α-cristobalite SiO2(101) with 4.9 single silanols per nm², reaction O-SiHCl2* + H2O → O-SiHCl(OH)* + HCl (co-reactant's ligand exchange; following O-H* + SiHCl3 → O-SiHCl2* + HCl; the grafted Si is bonded to one O of the surface), 1.63 nm² cell
functional: HSE06-D3(BJ)//r²SCAN+rVV10
remark: not checked against measurements
E$_{ads}$ before reaction (negative = bound): -0.67 eV
ΔE$_{rxn}$ from the separated reactants to the separated products: -0.33 eV
pre-desorption reaction energy, from separated reactants to adsorbed products: -0.70 eV
energy needed to release the adsorbed product into the gas phase: 0.37 eV

H/Si(110) surface, H-covered everywhere but the reaction site, reaction Si2H6(g) → SiH3* + SiH3* (dissociative adsorption) at two top atoms that surface each other across a trough (bare Si and bare Si), surface supercell of 1.25 nm²
functional: r²SCAN+rVV10
remark: not checked against measurements
E$_{ads}$ before reaction (negative = bound): -0.27 eV
product energy referenced to the separated reactants: -2.38 eV

(2×1)-reconstructed Si$_{0.5}$Ge$_{0.5}$(100) surface with each dimer atom terminated by one hydrogen atom, etch step (*Ge)2(*SiH)GeH + NF2(g) → (*Ge)2(*SiH)Ge• + NHF2(g) (NF2• taking H), in-plane cell area of 1.22 nm²
functional: rev-vdW-DF2//r²SCAN+rVV10
remark: not checked against measurements; one random arrangement of the alloy
adsorption energy E$_{ads}$ before reaction (negative = exothermic): -0.12 eV
ΔE (separated reactants → separated products): -0.22 eV
energy change on forming the adsorbed products from the separated reactants: -0.47 eV
energy required to desorb the volatile reaction product: 0.25 eV

H-covered 2×2 InP(001) surface, reaction Zn(C2H5)2(g) + H* → ZnC2H5* + C2H6(g) (exchange with a surface group; the molecule's C atom bonds to the surface group's H atom, and the rest of the molecule stays on the surface) at a surface P atom, each dimer carrying one hydrogen atom, supercell area 1.39 nm²
functional: RPBE//r²SCAN+rVV10
remark: not checked against measurements
E$_{ads}$ before reaction (negative = bound): 0.31 eV
ΔE$_{rxn}$ from the separated reactants to the separated products: -1.06 eV
pre-desorption reaction energy, from separated reactants to adsorbed products: -0.85 eV
energy needed to release the adsorbed product into the gas phase: -0.21 eV